DFT results

We ran r²SCAN on an O atom (bonded to 3 In and 1 Ga; 3.12 Å from the defect) at interstitial H (charge -1; as H on metal; nearest metals In at 1.8 Å, In at 2.2 Å, Ga at 3.0 Å, Zn at 3.6 Å and In at 3.7 Å) in non-crystalline In–Ga–Zn oxide with [In]:[Ga]:[Zn] = 3:2:1 (remark: not checked against measurements; a learned potential made the glass; usually not the lowest form at this charge; includes a lasting rearrangement of the glass; without the cell's charged background, about 0.2 eV higher per unit of positive charge; with the core hole its sign may differ) and found that its initial-state O 1s binding-energy shift (relative to its element's mean in the defect-free film) is 0.54 eV and its initial-state O 1s binding-energy shift (relative to the same atom without the defect) is 0.27 eV.
We ran r²SCAN on an O atom (bonded to 1 Ga and 3 Zn; 2.87 Å from the defect) at interstitial H (charge -1; as a hydroxyl; nearest metals Ga at 2.4 Å, Zn at 2.5 Å, In at 2.6 Å, Zn at 2.8 Å and Zn at 2.8 Å) in non-crystalline In–Ga–Zn oxide with [In]:[Ga]:[Zn] = 1:3:2 (remark: not checked against measurements; a learned potential made the glass; metals trap two of the electrons, and in HSE06 such forms are almost never as stable as charge +1; without the cell's charged background, about 0.2 eV higher per unit of positive charge; with the core hole its sign may differ) and found that its initial-state O 1s binding-energy shift (relative to its element's mean in the defect-free film) is 0.44 eV and its initial-state O 1s binding-energy shift (relative to the same atom without the defect) is 0.14 eV.
We ran r²SCAN on an O atom (bonded to 3 Ga and 1 Zn; 2.26 Å from the defect) at an O vacancy holding one H (charge -1; as H on metal; the missing O was bonded to 3 Ga; nearest metals Ga at 1.6 Å, Ga at 1.7 Å, Ga at 2.1 Å, Ga at 3.2 Å and Ga at 3.6 Å) in non-crystalline Ga-Zn oxide of metal composition Ga:Zn = 5:1 (remark: not checked against measurements; a learned potential made the glass; metals trap two of the electrons; without the cell's charged background, about 0.2 eV higher per unit of positive charge; with the core hole its sign may differ) and found that its initial-state O 1s binding-energy shift (relative to its element's mean in the defect-free film) is -0.02 eV and its initial-state O 1s binding-energy shift (relative to the same atom without the defect) is 0.04 eV.
We ran r²SCAN on an O atom (bonded to 1 In, 1 Ga and 1 Zn; 2.94 Å from the defect) at an O vacancy (charge +2; the missing O was bonded to 2 In and 1 Zn; nearest metals Zn at 1.9 Å, In at 1.9 Å, In at 2.3 Å, In at 3.1 Å and In at 3.2 Å) in non-crystalline In–Ga–Zn oxide with [In]:[Ga]:[Zn] = 4:1:1 (remark: not checked against measurements; a learned potential made the glass; without the cell's charged background, about 0.2 eV higher per unit of positive charge; with the core hole its sign may differ) and found that its initial-state O 1s binding-energy shift (relative to its element's mean in the defect-free film) is 0.38 eV and its initial-state O 1s binding-energy shift (relative to the same atom without the defect) is 0.08 eV.
When an O atom (bonded to 3 In and 1 Zn; 3.27 Å from the defect) at interstitial H (charge +1; as a hydroxyl; nearest metals In at 2.5 Å, In at 2.6 Å, In at 2.7 Å, In at 2.8 Å and In at 3.2 Å) in amorphous In-Zn oxide (In:Zn = 5:1) is calculated with r²SCAN (remark: not checked against measurements; a learned potential made the glass; without the cell's charged background, about 0.2 eV higher per unit of positive charge; with the core hole its sign may differ), the initial-state O 1s binding-energy shift (relative to its element's mean in the defect-free film) is 0.35 eV and the initial-state O 1s binding-energy shift (relative to the same atom without the defect) is 0.03 eV.
When an O atom (bonded to 3 Ga; 3.70 Å from the defect) at an O vacancy holding one H (charge -1; as H on metal; the missing O was bonded to 2 Ga and 1 Zn; nearest metals Ga at 1.6 Å, Zn at 1.8 Å, Ga at 3.1 Å, Zn at 3.4 Å and Ga at 3.5 Å) in non-crystalline Ga-Zn oxide of metal composition Ga:Zn = 2:1 is calculated with r²SCAN (remark: not checked against measurements; a learned potential made the glass; metals trap two of the electrons; without the cell's charged background, about 0.2 eV higher per unit of positive charge; with the core hole its sign may differ), the initial-state O 1s binding-energy shift (relative to its element's mean in the defect-free film) is 0.14 eV and the initial-state O 1s binding-energy shift (relative to the same atom without the defect) is 0.06 eV.
When an O atom (bonded to 3 In and 1 Ga; 2.61 Å from the defect) at an O vacancy holding one H (charge -1; as H on metal; the missing O was bonded to 2 Ga; nearest metals Ga at 1.4 Å, Ga at 1.7 Å, Ga at 2.6 Å, In at 2.9 Å and In at 3.5 Å) in amorphous In-Ga oxide (In:Ga = 1:2) is calculated with r²SCAN (remark: not checked against measurements; a learned potential made the glass; metals trap two of the electrons, and in HSE06 such forms are almost never as stable as charge +1; without the cell's charged background, about 0.2 eV higher per unit of positive charge; with the core hole its sign may differ), the initial-state O 1s binding-energy shift (relative to its element's mean in the defect-free film) is 0.35 eV and the initial-state O 1s binding-energy shift (relative to the same atom without the defect) is -0.23 eV.
We ran r²SCAN on an O atom (bonded to 1 In and 2 Ga; 3.64 Å from the defect) at interstitial H (charge -1; as H on metal; nearest metals Ga at 1.6 Å, Ga at 2.9 Å, In at 3.4 Å, In at 3.4 Å and Ga at 3.5 Å) in non-crystalline In-Ga oxide of metal composition In:Ga = 1:5 (remark: not checked against measurements; a learned potential made the glass; usually not the lowest form at this charge; without the cell's charged background, about 0.2 eV higher per unit of positive charge; with the core hole its sign may differ) and found that its initial-state O 1s binding-energy shift (relative to its element's mean in the defect-free film) is 0.25 eV and its initial-state O 1s binding-energy shift (relative to the same atom without the defect) is 0.05 eV.
We ran r²SCAN on an O atom (neighbours Zn at 1.91 Å (which has 4 O), Zn at 1.95 Å (3 O), Zn at 2.04 Å (4 O), Zn at 2.07 Å (4 O); 2.75 Å from the defect) at an O vacancy with one H 2.2 Å away (charge -1; as H on metal; the missing O was bonded to 2 Ga and 2 Zn; the metals nearest to the vacant site are Ga at 1.4 Å, Ga at 1.6 Å, Zn at 2.1 Å, Zn at 2.6 Å and Zn at 2.7 Å) in non-crystalline Ga-Zn oxide of metal composition Ga:Zn = 1:1 (remark: not checked against measurements; a learned potential made the glass; metals trap two of the electrons; without the cell's charged background, about 0.2 eV higher per unit of positive charge; with the core hole its sign may differ) and found that its initial-state O 1s binding-energy shift (relative to its element's mean in the defect-free film) is -0.51 eV and its initial-state O 1s binding-energy shift (relative to the same atom without the defect) is 0.56 eV.
We ran r²SCAN on an O atom (bonded to 3 In and 1 Zn; 2.66 Å from the defect) at an O vacancy (charge +2; the missing O was bonded to 1 In and 3 Zn; nearest metals Zn at 1.9 Å, Zn at 2.3 Å, Zn at 2.4 Å, In at 2.5 Å and In at 3.3 Å) in non-crystalline In-Zn oxide of metal composition In:Zn = 2:1 (remark: not checked against measurements; a learned potential made the glass; without the cell's charged background, about 0.2 eV higher per unit of positive charge; with the core hole its sign may differ) and found that its initial-state O 1s binding-energy shift (relative to its element's mean in the defect-free film) is 0.45 eV and its initial-state O 1s binding-energy shift (relative to the same atom without the defect) is 0.23 eV.
When an O atom (bonded to 1 In and 2 Ga; 3.77 Å from the defect) at interstitial H (charge -1; as H on metal; nearest metals In at 1.8 Å, In at 2.0 Å, Ga at 2.7 Å, In at 3.5 Å and In at 3.6 Å) in non-crystalline In-Ga oxide of metal composition In:Ga = 2:1 is calculated with r²SCAN (remark: not checked against measurements; a learned potential made the glass; usually not the lowest form at this charge; includes a lasting rearrangement of the glass; without the cell's charged background, about 0.2 eV higher per unit of positive charge; with the core hole its sign may differ), the initial-state O 1s binding-energy shift (relative to its element's mean in the defect-free film) is 0.02 eV and the initial-state O 1s binding-energy shift (relative to the same atom without the defect) is -0.01 eV.
When an O atom (bonded to 3 In; to 3 In and 1 Ga without the defect; 2.39 Å from the defect) at interstitial H (charge +1; as a hydroxyl; nearest metals Ga at 2.5 Å, In at 2.5 Å, In at 2.6 Å, In at 2.6 Å and In at 3.1 Å) in non-crystalline In-Ga oxide of metal composition In:Ga = 3:1 is calculated with r²SCAN (remark: not checked against measurements; a learned potential made the glass; without the cell's charged background, about 0.2 eV higher per unit of positive charge; with the core hole its sign may differ), the initial-state O 1s binding-energy shift (relative to its element's mean in the defect-free film) is -0.60 eV and the initial-state O 1s binding-energy shift (relative to the same atom without the defect) is -0.15 eV.
We ran r²SCAN on an O atom (bonded to 1 Ga and 2 Zn; to 1 Ga and 3 Zn without the defect; 3.04 Å from the defect) at interstitial H (charge +1; as a hydroxyl; nearest metals Zn at 2.5 Å, Zn at 2.6 Å, Zn at 2.6 Å, Zn at 2.7 Å and Zn at 2.7 Å) in amorphous Ga-Zn oxide (Ga:Zn = 1:5) (remark: not checked against measurements; a learned potential made the glass; includes a lasting rearrangement of the glass; without the cell's charged background, about 0.2 eV higher per unit of positive charge; with the core hole its sign may differ) and found that its initial-state O 1s binding-energy shift (relative to its element's mean in the defect-free film) is 0.63 eV and its initial-state O 1s binding-energy shift (relative to the same atom without the defect) is -0.16 eV.
We ran r²SCAN on an O atom (bonded to 2 In and 2 Zn; 3.15 Å from the defect) at an O vacancy with one H 2.1 Å away (charge -1; as H on metal; the missing O was bonded to 3 In and 1 Zn; the metals nearest to the vacant site are Zn at 1.7 Å, In at 1.7 Å, In at 2.1 Å, In at 2.6 Å and Zn at 3.6 Å) in non-crystalline In–Ga–Zn oxide with [In]:[Ga]:[Zn] = 2:1:2 (remark: not checked against measurements; a learned potential made the glass; it may ionize in a larger cell; metals trap two of the electrons, and in HSE06 such forms are almost never as stable as charge +1; without the cell's charged background, about 0.2 eV higher per unit of positive charge; with the core hole its sign may differ) and found that its initial-state O 1s binding-energy shift (relative to its element's mean in the defect-free film) is 0.03 eV and its initial-state O 1s binding-energy shift (relative to the same atom without the defect) is -0.04 eV.
We ran r²SCAN on an O atom (bonded to 1 In and 2 Ga; 3.04 Å from the defect) at an O vacancy holding two H (charge +2; as one H on metal and a hydroxyl; the missing O was bonded to 2 Ga and 1 Zn; nearest metals Ga at 1.6 Å, Zn at 2.7 Å, Ga at 2.8 Å, Ga at 2.8 Å and Ga at 3.1 Å) in amorphous In-Ga-Zn oxide (In:Ga:Zn = 1:2:1) (remark: not checked against measurements; a learned potential made the glass; without the cell's charged background, about 0.2 eV higher per unit of positive charge; with the core hole its sign may differ) and found that its initial-state O 1s binding-energy shift (relative to its element's mean in the defect-free film) is 0.85 eV and its initial-state O 1s binding-energy shift (relative to the same atom without the defect) is 0.65 eV.
When an O atom (bonded to 2 In and 1 Zn; 2.91 Å from the defect) at an O vacancy (charge +2; the missing O was bonded to 3 In and 1 Zn; nearest metals In at 2.2 Å, In at 2.4 Å, Zn at 2.7 Å, In at 2.7 Å and Zn at 2.9 Å) in non-crystalline In–Ga–Zn oxide with [In]:[Ga]:[Zn] = 3:1:1 is calculated with r²SCAN (remark: not checked against measurements; a learned potential made the glass; without the cell's charged background, about 0.2 eV higher per unit of positive charge; with the core hole its sign may differ), the initial-state O 1s binding-energy shift (relative to its element's mean in the defect-free film) is 0.33 eV and the initial-state O 1s binding-energy shift (relative to the same atom without the defect) is 0.27 eV.